Simulation summary

hydroxylated α-Al2O3(0001) (15.3 bridging OH/nm²), surface O atom (bonded to H and 2 Al, and to W of the adsorbate; donating 2 H bonds to O; level with the adsorbate-free surface's top heavy atom) beside the adsorbed product of the step O-H* + O-WF5* → (O)2WF4* + HF (earlier: WF6 binds at O-H and loses F as HF), coverage 0.73 × 10¹⁴ cm⁻² by r2SCAN+rVV10 (remark: the product may have lower forms) → bond length d(O-H) 0.98 Å, shortest O–Al bond length 1.87 Å, longest O–Al bond 2.01 Å, O–W bond length to the adsorbate 2.26 Å, minimum hydrogen–acceptor distance in hydrogen bonds donated to oxygen 2.02 Å
hydroxylated monoclinic ZrO2(001), with 7.5 bridging OH per nm², surface O atom (bonded to H and 2 Zr, and to Ta of the adsorbate; 0.1 Å above the adsorbate-free surface's top heavy atom) beside the adsorbed product of the step O-H* + Ta(NtBu)(NEt2)3 → O-Ta(NtBu)(NEt2)2* + HNEt2, coverage 0.93 per nm² by r2SCAN+rVV10 (remark: the product may have lower forms) → bond length d(O-H) 0.96 Å, shortest O–Zr bond length 2.19 Å, longest O–Zr bond 2.38 Å, O–Ta bond length to the adsorbate 2.17 Å
bare β-Ga2O3 (010) surface, surface O atom (bonded to H and 2 Ga; 0.1 Å below the adsorbate-free surface's top heavy atom) beside the adsorbed product of the step H2 → H* + H* (H2 dissociates at a bond to H), coverage 0.73 × 10¹⁴ cm⁻² by r2SCAN+rVV10 (remark: the surface is metastable, as it has a lower form; the product may have lower forms) → bond length d(O-H) 0.96 Å, shortest O–Ga bond length 1.93 Å, longest O–Ga bond 1.95 Å
hydroxylated monoclinic HfO2(-111), with 2.3 terminal OH and 2.3 bridging OH per nm², O atom (in Br2HHfO; bonded to H and Hf, and to Hf of the surface) of the adsorbed product of the step O-HfBr3* + H2O → O-HfBr2(OH)* + HBr (earlier: HfBr4 binds at O-H and loses Br as HBr), coverage 0.76 per nm² by r2SCAN+rVV10 (remark: the product may have lower forms) → bond length d(O-H) 0.96 Å, bond length d(O-Hf) 2.03 Å, length of the O-Hf bond to the substrate 2.17 Å, height above the topmost non-hydrogen atom of the adsorbate-free surface 0.6 Å
clean wurtzite ZnO(10-10), surface O atom (bonded to H and 3 Zn; level with the adsorbate-free surface's top heavy atom) beside reacted acetic acid (split into C2H3O2 (on Zn) and H (on O)), coverage 0.75 × 10¹⁴ cm⁻² by r2SCAN+rVV10 (remark: other products may be lower) → bond length d(O-H) 0.96 Å, shortest O–Zn bond length 2.02 Å, longest O–Zn bond 2.07 Å
cubic gallium arsenide, O_As-H_i pair, charge state +2, Cs symmetry by PBEsol at r2SCAN's lattice → d(O–H) at the defect (64-atom host supercell, 1 k-point) 0.987 Å
hydroxylated hexagonal La2O3(0001), with 10.0 OH per nm², surface O atom (bonded to H and 3 La, and to Mo of the adsorbate; donating an H bond to Cl; 0.1 Å below the adsorbate-free surface's top heavy atom) beside intact adsorbed MoO2Cl2, coverage 0.83 per nm² by r2SCAN+rVV10 (remark: one of several forms of this termination; the surface is metastable, as it has a lower form; partly dissociated, with a bond stretched by over 18%; a bond of the surface opens) → bond length d(O-H) 0.97 Å, shortest O–La bond length 2.53 Å, longest O–La bond 3.05 Å, O–Mo bond length to the adsorbate 2.43 Å, length of the hydrogen bond donated to chlorine, measured between H and the acceptor 2.40 Å
a-SiO2 terminated by OSi(CH3)3 (2.1 nm⁻²) and OH (2.1 nm⁻²), surface O atom (bonded to H and Si, and to Hf of the adsorbate; donating an H bond to O; 2.7 Å below the adsorbate-free surface's top heavy atom; one of 2 alike) beside intact adsorbed HfBr4, coverage 0.69 × 10¹⁴ cm⁻² by r2SCAN+rVV10 (remark: one small patch, and a learned potential made the glass; the surface is metastable, as it has a lower form) → bond length d(O-H) 0.99 Å, bond length d(O-Si) 1.63 Å, O–Hf bond length to the adsorbate 2.37 Å, length of the hydrogen bond donated to oxygen, measured between H and the acceptor 1.69 Å
hydroxylated anatase TiO2(001) slab with 4.7 terminally bound OH per nm² of surface, O atom (in HO2; bonded to H and O, and to Ti of the surface; donating an H bond to O) of the adsorbed product of the step OH* + H2O2 → OOH* + H2O, coverage 0.78 × 10¹⁴ cm⁻² by r2SCAN+rVV10 (remark: the real surface's full reconstruction is left out; the product may have lower forms) → bond length d(O-H) 1.01 Å, length of the O–O bond 1.45 Å, length of the O-Ti bond to the substrate 2.08 Å, length of the hydrogen bond donated to oxygen, measured between H and the acceptor 1.65 Å, height above the topmost non-hydrogen atom of the adsorbate-free surface 0.4 Å
clean Si(111) 2×2, adatom/rest-atom reconstructed, O atom (bonded to H and C, and to Si of the surface) of intact adsorbed EtOH, coverage 0.65 × 10¹⁴ cm⁻² by r2SCAN+rVV10 (remark: the real surface's full reconstruction is left out) → bond length d(O-H) 0.97 Å, bond length d(O-C) 1.48 Å, length of the O-Si bond to the substrate 2.00 Å, height above the topmost non-hydrogen atom of the adsorbate-free surface 2.0 Å
a-InGaZnO4 functionalized with OH at 6.9 groups/nm², O atom (in a molecule with no bond to the surface; bonded to H and O; donating an H bond to O; one of 2 alike) of intact adsorbed H2O2, coverage 0.86 × 10¹⁴ cm⁻² by r2SCAN+rVV10 (remark: one small patch, and a learned potential made the glass; the surface is metastable, as it has a lower form) → bond length d(O-H) 1.00 Å, length of the O–O bond 1.46 Å, length of the hydrogen bond donated to oxygen, measured between H and the acceptor 1.69 Å, height above the topmost non-hydrogen atom of the adsorbate-free surface -1.8 Å
uncovered (111) face of platinum, O atom (in OH; bonded to H, and to 2 Pt of the surface; donating an H bond to O) of reacted H2O2 (split into 2 × OH (on Pt)), coverage 0.94 × 10¹⁴ cm⁻² by r2SCAN+rVV10 (remark: other products may be lower) → bond length d(O-H) 1.03 Å, length of the O-Pt bond to the substrate 2.07 Å, length of the hydrogen bond donated to oxygen, measured between H and the acceptor 1.51 Å, height above the topmost non-hydrogen atom of the adsorbate-free surface 1.6 Å
uncovered (110) face of tungsten, O atom (in C4H10O2P; bonded to H and P, and to W of the surface) of reacted BuPO3H2 (split into C4H10O2P (on W) and OH (on W)), coverage 0.67 × 10¹⁴ cm⁻² by r2SCAN+rVV10 (remark: other products may be lower) → bond length d(O-H) 0.97 Å, bond length d(O-P) 1.70 Å, length of the O-W bond to the substrate 2.33 Å, height above the topmost non-hydrogen atom of the adsorbate-free surface 2.3 Å
(OH + H)/Si0.5Ge0.5(100) (Si–OH and Ge–H on each dimer, alternate sides of the row), surface O atom (bonded to H and Si, and to Hf of the adsorbate; donating an H bond to O; 0.2 Å above the adsorbate-free surface's top heavy atom) beside intact adsorbed Hf(NMe2)4, coverage 0.82 × 10¹⁴ cm⁻² by r2SCAN+rVV10 (remark: one random arrangement of the alloy; at best metastable, as a reacted form is lower) → bond length d(O-H) 0.97 Å, bond length d(O-Si) 1.86 Å, O–Hf bond length to the adsorbate 2.19 Å, length of the hydrogen bond donated to oxygen, measured between H and the acceptor 2.17 Å